Calculated properties

formula	symmetry	system	method	result
Sc8Fe3RuPd4	I4/mmm, tetragonal	[001] axis strained uniaxially by +0.5%	PET-OMat-S (machine-learned potential)	ΔE vs. the undeformed cell 0.130 meV per atom; uniaxial stress (tension positive) 0.491 GPa
Li9BiSb2	Immm, orthorhombic	+1.5% (001) biaxial strain	SevenNet-l3i5 (machine-learned potential)	ΔE vs. the undeformed cell 1.822 meV per atom; average in-plane stress (σxx + σyy)/2 (tensile > 0) 1.046 GPa
hexagonal BN	-	-1.5% (0001) biaxial strain	r2SCAN+rVV10	ΔE vs. the undeformed cell 15.01 meV per atom; average in-plane stress (σxx + σyy)/2 (tensile > 0) -18.31 GPa
Hg4SSeTe2	I-4, tetragonal	+2.4% equibiaxial strain in (100), other strain components zero	DFT-PBEsol	ΔE vs. the undeformed cell 9.666 meV per atom; average in-plane stress (σxx + σyy)/2 (tensile > 0) 2.174 GPa
URh2Si2	Fmmm, orthorhombic	+1.5% (110) biaxial strain	SevenNet-l3i5 (machine-learned potential)	ΔE vs. the undeformed cell 6.501 meV per atom; average in-plane stress (σxx + σyy)/2 (tensile > 0) 4.158 GPa
VCo3	P6_3/mmc, hexagonal	-2% (10-10) biaxial strain	MEAM (force field)	ΔE vs. the undeformed cell 8.334 meV per atom; average in-plane stress (σxx + σyy)/2 (tensile > 0) -6.099 GPa
KClF6	R-3m, rhombohedral	+0.8% (11-20) biaxial strain	DFT-PBEsol	ΔE vs. the undeformed cell -0.218 meV per atom; average in-plane stress (σxx + σyy)/2 (tensile > 0) 0.245 GPa
Ti2Ru4Ni2Al3Si	I4mm, tetragonal	-3% (001) biaxial strain	PET-OMat-S (machine-learned potential)	ΔE vs. the undeformed cell 30.09 meV per atom; average in-plane stress (σxx + σyy)/2 (tensile > 0) -11.99 GPa
BaCaAg2As2	P-3m1	+1.5% uniaxial strain along [11-20], other dimensions held	BEEF-vdW	ΔE vs. the undeformed cell 1.758 meV per atom; uniaxial stress (tension positive) 1.473 GPa
CoPt2Ni9	P-3m1, trigonal	+1% (0001) biaxial strain	EAM (force field)	ΔE vs. the undeformed cell 2.569 meV per atom; average in-plane stress (σxx + σyy)/2 (tensile > 0) 3.568 GPa
PtCu3	Pm-3m	+1% biaxial strain in the (110) plane	EAM (force field)	ΔE vs. the undeformed cell 1.873 meV per atom; average in-plane stress (σxx + σyy)/2 (tensile > 0) 2.491 GPa
Sc2Hg3Sb4	P-43m, cubic	[110] axis strained uniaxially by +2.4%	DFT-PBEsol	ΔE vs. the undeformed cell 1.514 meV per atom; uniaxial stress (tension positive) 0.677 GPa